Calculated properties

Compound  Symmetry  System  Theory  Remark  Result
amorphous Al2O3 on amorphous InGa3Zn2O8  -  In atom (bonded to 5 O at 2.07 to 2.46 Å; 0.4 Å into the amorphous InGa3Zn2O8 from the interface) in a stack  r²SCAN ΔSCF on HSE06 geometries  atoms' shifts narrowly missed their lab check; one small model of the interface  core-level In 3d binding-energy shift (relative to the mean line inside the amorphous InGa3Zn2O8) 0.10 eV
alpha-Al2O3  R-3c  Si on Al's site next to a vacancy of O, charge -2, spin 1/2, about C1 symmetry, nucleus: O with 3 Al at 1.76 to 1.83 Å, 2.74 Å from the atom with the most spin  HSE  -  net p spin on the atom (in its PAW sphere) 0.034 electrons
Si0.5Ge0.5(100)-(2×1) with one H per dimer atom  -  etch step (*Ge)(*GeH)(*Si)SiH + H(g) → (*Ge)(*Si)SiH2 + *GeH• (H• breaking the Si-Ge dimer bond, from the Si side), site with one Si atom initially bonded to one H (1.49 Å), one Si (2.36 Å) and two Ge (2.40, 2.45 Å), 1.22 nm² surface cell  r²SCAN+rVV10  one random arrangement of the alloy  zero-point correction to the reaction energy (from the separated reactants to the product) 0.18 eV
non-crystalline In–Ga–Zn oxide with [In]:[Ga]:[Zn] = 2:2:1  -  O atom (bonded to 1 In, 1 Ga and 2 Zn; 3.51 Å from the defect) at interstitial H (charge +1; as a hydroxyl; nearest metals Ga at 2.3 Å, Ga at 2.3 Å, Zn at 2.4 Å, Zn at 2.5 Å and In at 2.6 Å)  HSE06 on r²SCAN geometries  such values missed their lab check; a learned potential made the glass; includes a lasting rearrangement of the glass  quadrupole coupling C_Q of ¹⁷O 2.55 MHz
hydroxylated monoclinic ZrO2(-111), with 4.5 bridging OH per nm²  -  reaction O-[C4H12NSi]* + Hf(NMe2)4 → O-Hf(NMe2)3* + [C4H12NSi]NMe2* (Hf(NMe2)4 = tetrakis(dimethylamido)hafnium) at a full inhibitor layer of bis(dimethylamino)dimethylsilane (bound by SiMe2(NMe2)2 + H* → SiC4H12N* + C2H7N; 2.3 per nm²), 1.33 nm² cell, gas at 10 Pa  transition-state theory on HSE06-D3(BJ)//r²SCAN+rVV10  not checked against measurements; from a constrained structure, not a true saddle; the final products' energy is unknown; the reference layer relaxed to a lower form; with estimated vibrations  log10 of the net rate per site in s⁻¹, ignoring competing reactions (150 °C) -49.5; log10 of the net rate per site in s⁻¹, ignoring competing reactions (250 °C) -41.6; log10 of the net rate per site in s⁻¹, ignoring competing reactions (350 °C) -36.2
adsorbed SiH4 on the Ru/Si-terminated (110) surface of CsCl-type RuSi  -  -  optB88-vdW//rev-vdW-DF2  the same calculation in rev-vdW-DF2 missed its lab check on binding energies; some starts fell apart, so it may be short-lived  harmonic free energy of adsorption at 10 Pa (200 °C) -0.23 eV; harmonic free energy of adsorption at 10 Pa (300 °C) 0.01 eV; harmonic free energy of adsorption at 10 Pa (400 °C) 0.24 eV
amorphous HfO2 with 6.7 OH per nm²  -  reaction O-H* + Hf(NMe2)4 → O-Hf(NMe2)3* + HNMe2 (Hf(NMe2)4 = tetrakis(dimethylamido)hafnium) at a full inhibitor layer of trimethoxy(phenyl)silane (bound by SiPh(OMe)3 + H* → SiC8H11O2* + CH4O; 2.5 per nm²), 1.19 nm² cell  rev-vdW-DF2//r²SCAN+rVV10  not checked against measurements; from a constrained structure, not a true saddle; one patch of a glass that a learned potential made  transition-state energy (relative to the separated reactants) 3.90 eV; activation barrier (from the adsorbed state) 4.61 eV; shift of the transition-state energy by the inhibitor (inhibited less uninhibited surface, each at its best site) 5.57 eV
bare ruthenium(0001)  -  reaction OctPO3H2 → C8H18O3P* + H* (by C-H scission; OctPO3H2 = octylphosphonic acid), surface cell area 1.57 nm², p = 10 Pa  transition-state theory on optB88-vdW//r²SCAN+rVV10  r2SCAN+rVV10 missed its lab check on sticking probabilities; crowded by its periodic images; with estimated vibrations  log10 of the rate constant of the reaction from the adsorbed state in s⁻¹ (250 °C) 5.1
substitutional nitrogen defect (N_O) in a junction of orthorhombic Hf0.5Zr0.5O2 between two W(001) slabs  -  1.9 Å from the outermost atomic plane of the electrode at interface 1, coordinated by 2 Hf and 1 W, 7.5×10¹³ cm⁻²  HSE  one site in one model; only its sign was checked against measurements  shift of the electron barrier (positive if the effective work function rises) 0.07 eV
hydrogen interstitial (H_i) in amorphous Ga-Zn oxide with Ga:Zn = 5:1  -  model 1 (174 atoms/cell)  HSE06 + transition-state theory with r²SCAN prefactors  a learned potential made the glass; the activation energy is too high, to judge by measurements  log10 of the defect's diffusivity in cm²/s (at 100 °C, Fermi level at the conduction band minimum, with trapping at charge -1) -19.9; log10 of the defect's diffusivity in cm²/s (at 200 °C, Fermi level at the conduction band minimum, with trapping at charge -1) -16.1; log10 of the defect's diffusivity in cm²/s (at 300 °C, Fermi level at the conduction band minimum, with trapping at charge -1) -13.5; log10 of the defect's diffusivity in cm²/s (at 400 °C, Fermi level at the conduction band minimum, with trapping at charge -1) -11.7
gaseous SiF2(OiPr)  -  name: difluoro(isopropoxo)silicon  PBE0-D3(BJ)//ωB97X-D3(BJ)  not checked against measurements  vertical ionization energy 9.23 eV; adiabatic ionization energy 7.66 eV; vertical electron affinity 1.06 eV; adiabatic electron affinity 1.92 eV; anion vertical detachment energy 2.84 eV
α-cristobalite SiO2(101) slab terminated by 2.4 Me3SiO and 2.4 OH groups per nm² of surface  -  C atom (in a molecule with no bond to the surface; bonded to 3 H and C) of intact adsorbed acetic acid, 0.61 nm⁻² coverage  HSE06 ΔSCF on r²SCAN+rVV10 geometries  not checked against measurements; one of several forms of this termination; at best metastable, as a reacted form is lower  core-level C 1s binding-energy shift (relative to C bonded to 3 H and C in gaseous AcOH) -0.97 eV
gaseous Ir(C2H4)(acac)  -  acac: acetylacetonate  ωB97X-D3(BJ)  -  dipole moment 2.60 D
non-crystalline In–Ga–Zn oxide with [In]:[Ga]:[Zn] = 1:4:1  -  O atom (bonded to 1 In, 1 Ga and 1 Zn; 3.62 Å from the defect) at an O vacancy (charge +2; the missing O was bonded to 1 In and 2 Ga; nearest metals Ga at 2.6 Å, In at 2.7 Å, Ga at 3.1 Å, Ga at 3.3 Å and Zn at 3.4 Å)  r²SCAN  not checked against measurements; a learned potential made the glass; includes a lasting rearrangement of the glass; without the cell's charged background, about 0.2 eV higher per unit of positive charge; with the core hole its sign may differ  initial-state O 1s binding-energy shift (relative to its element's mean in the defect-free film) -0.38 eV; initial-state O 1s binding-energy shift (relative to the same atom without the defect) -0.06 eV
unsupported 5-cation-layer Hf0.5Zr0.5O2 (-111) slab cleaved from the monoclinic P21/c phase  -  alternating Hf/Zr planes, (2×1) surface cell, no adsorbates  r²SCAN+rVV10  not checked against measurements  spacing between cation layers 1 and 2 (counted from the surface, mean of both faces) 3.163 Å; spacing between cation layers 2 and 3 (counted from the surface, mean of both faces) 3.151 Å
a-WO3 (4.1 OH/nm², model of W native oxide) vs. a-SiO2 (4.1 OH/nm²)  -  initial uptake of tricarbonyl(trimethylenemethane)ruthenium after the inhibitor trimethoxy(propyl)silane (100 Pa; a full layer wherever it stays), precursor pressure of 10 Pa  transition-state theory on rev-vdW-DF2//r²SCAN+rVV10 (no better than guessing on published processes)  this method missed its lab check on sticking probabilities; first steps on ideal surfaces, not a film's selectivity; one patch of a glass that a learned potential made; the limits are for a further step that takes 1 s or no time; the reference surface relaxed to a lower form; the slab has a lower form; this approach missed its lab check on selectivity; uptake on oxidised W is rough  lower limit of log10 of the uptake rate on oxidised W over that on SiO2 (250 °C) -8.3; lower limit of log10 of the uptake rate on oxidised W over that on SiO2 (350 °C) -6.8; upper limit of log10 of the uptake rate on oxidised W over that on SiO2 (250 °C) -6.0; upper limit of log10 of the uptake rate on oxidised W over that on SiO2 (350 °C) -2.8
isolated neutral Zn–In atom pair  -  In → Zn (at rest), vs. E_lab, classical scattering on the repulsive part of V(r), lowest state found  scalar-relativistic r²SCAN  not checked against measurements  nuclear stopping cross section (at 276 eV) 564 eV Å²; nuclear stopping cross section (at 827 eV) 1090 eV Å²; nuclear stopping cross section (at 2756 eV) 1960 eV Å²; nuclear stopping cross section (at 8268 eV) 3120 eV Å²
amorphous Si2N2O  -  reaction Si-O + H2O → Si-OH + H-O of one molecule with one Si-O bond, at one 1.61 Å bond picked as typical, with the attacked Si bonded to 3 O and 1 N, and the leaving O to 2 Si at an angle of 122° to the bond  PBE0-D3(BJ) on r²SCAN+rVV10 geometries  barely checked against measurements; a learned potential made the glass; probably about 0.2 eV too low, to judge by coupled cluster on molecules; the attacked bond doesn't fully break  transition-state energy (relative to the free gas and the empty glass) 2.40 eV; activation barrier (from the molecule's lowest state beside the bond) 2.52 eV
a parallel bilayer of GaS in AbbA BccB stacking  -  sites lettered from the bottom, anions in capitals, in an applied vertical field D/ε0, positive upward, atoms held fixed, steps are vacuum above minus below, without the applied field's own drop  r²SCAN+rVV10  not checked against measurements  electrostatic potential step at -2 V/nm -2492.6 mV; electrostatic potential step at -1 V/nm -1251.3 mV; electrostatic potential step at -0.4 V/nm -506.7 mV; electrostatic potential step at 0 V/nm -10.3 mV; electrostatic potential step at 0.4 V/nm 486.2 mV; electrostatic potential step at 1 V/nm 1230.7 mV
non-crystalline In–Ga–Zn oxide with [In]:[Ga]:[Zn] = 2:1:1  -  O atom (bonded to 2 In and 1 Zn; 3.52 Å from the defect) at an O vacancy (charge 0; the missing O was bonded to 3 In and 1 Zn; nearest metals In at 1.8 Å, In at 2.0 Å, Zn at 2.1 Å, In at 2.6 Å and Ga at 3.3 Å)  r²SCAN  such values missed their lab check; a learned potential made the glass  quadrupole coupling C_Q of ¹⁷O 4.60 MHz; field-gradient asymmetry η 0.58
CHCCC* dissociation into CHC* and C2* on Mo(321)  -  -  RPBE//rev-vdW-DF2  not checked against measurements  reaction energy (each species adsorbed separately) -0.84 eV
amorphous InGaZnO4 (cooled at 270 K/ps)  -  O atom (bonded to 2 In, 1 Ga and 1 Zn; 2.64 Å from the defect) at interstitial H (charge +1; as a hydroxyl; nearest metals Zn at 2.6 Å, Ga at 2.7 Å, In at 2.7 Å, Zn at 2.7 Å and Zn at 2.8 Å)  LAK on r²SCAN geometries  such values missed their lab check; a learned potential made the glass; the sign means little, as η is near 1  quadrupole coupling C_Q of ¹⁷O 0.66 MHz
an O vacancy in a stack of amorphous Al2O3 between Ru(0001) electrodes  -  9.4 Å from the electrode's outer plane at interface 1, in the amorphous Al2O3, at a site bonded to 4 Al, 10.5×10¹³ per cm²  HSE  one site in one model; run without spin  charge state at the electrode's Fermi level 2 e; number of Bader electrons that the electrode gains from the defect 0.98; shortest distance across the vacancy, Al-Al 2.93 Å
reaction CuCl* → Cu* + Cl* on Al-terminated θ-CuAl2(001) precovered with 15.7 Al per nm²  -  A = 1.46 nm²  harmonic transition-state theory on r²SCAN+rVV10//rev-vdW-DF2  the same calculation in rev-vdW-DF2 missed its lab check on clean surfaces' barriers; the surface itself rearranges; an adsorbed state may be short-lived; it may split as it lands  log10 of the forward rate constant in s⁻¹ (200 °C) 12.3; log10 of the forward rate constant in s⁻¹ (300 °C) 12.3; log10 of the forward rate constant in s⁻¹ (400 °C) 12.3